rVV10 gives Sn2Pb3Si3 in Amm2, orthorhombic a formation energy of 0.3 eV per atom.

PET-MAD-S 1.6 (machine-learned potential) predicts that Sr2AgAs in Fm-3m, cubic has a formation energy of -0.8 eV per atom.

r2SCAN meta-GGA gives Mg2Hg2STe3 in Pmm2 a formation energy of -0.7 eV per atom.

r2SCAN meta-GGA gives TaRu5Al4 in P4/mmm, tetragonal a formation energy of -0.7 eV per atom.

r2SCAN meta-GGA predicts that Y2IrSi in Amm2, orthorhombic has a formation energy of -1.0 eV per atom.

MS2 predicts that Rb2Sn2PSb in P3m1 has a formation energy of -0.3 eV per atom.

MACE-MPA-0 (machine-learned potential) gives HfW2ZrSi4 in Pm a formation energy of -0.4 eV per atom.

SevenNet-0 (machine-learned potential) predicts that Zr4VWN6 in C2/m, monoclinic (remark: not the ground state) has a formation energy of -1.3 eV per atom.

HSE06 hybrid DFT predicts that V2WRh in P4/mmm, tetragonal has a formation energy of -0.3 eV per atom.

TM gives TaGe in P-6m2 a formation energy of -0.3 eV per atom.

rVV10 predicts that SrZnSn3 in I4mm, tetragonal (remark: doubtful: it includes the strain energy of another functional's geometry) has a formation energy of -0.3 eV per atom.

DFT (PBEsol) predicts that RuCu3Al4 in P4/mmm, tetragonal has a formation energy of -0.4 eV per atom.

rSCAN predicts that GaBrI2 in Cm, monoclinic (remark: doubtful: it includes the strain energy of another functional's geometry) has a formation energy of -0.8 eV per atom.

In experiments on GaAsO4 (P3121), the formation enthalpy is -240.6 kcal/mol (298 K). HSE06 hybrid DFT gives GaAsO4 in I41/amd (remark: doubtful: it includes the strain energy of another functional's geometry) a formation energy of -1.3 eV per atom.

MACE-MPA-0 (machine-learned potential) predicts that Ca2SiGeO6 in Fm-3m, cubic has a formation energy of -2.6 eV per atom.

rSCAN predicts that Ba2AuP in R3m, rhombohedral (remark: doubtful: it includes the strain energy of another functional's geometry) has a formation energy of -1.0 eV per atom.

SevenNet-0+D3(BJ) (machine-learned potential) gives InBiCl6 in P312, trigonal a formation energy of -1.2 eV per atom.

N12 gives YScAlN3 in P3m1 a formation energy of -1.3 eV per atom.

vdW-DF3-opt1 predicts that Pt3In2S2 in R-3m (remark: doubtful: it includes the strain energy of another functional's geometry) has a formation energy of -0.5 eV per atom.

MACE-MPA-0 (machine-learned potential) predicts that KNaS in P63/mmc has a formation energy of -1.0 eV per atom.

DFT (PBEsol) predicts that SiC2P4 in Pn-3m has a formation energy of 1.6 eV per atom.

WC predicts that BaMgPtGe2 in I-4m2, tetragonal (remark: doubtful: it includes the strain energy of another functional's geometry) has a formation energy of -0.7 eV per atom.

HSE06 hybrid DFT predicts that PbMg4Te2Se3 in Cm, monoclinic has a formation energy of -1.1 eV per atom.

TM gives Ti6HfNb2In3 in Cmmm a formation energy of -0.2 eV per atom.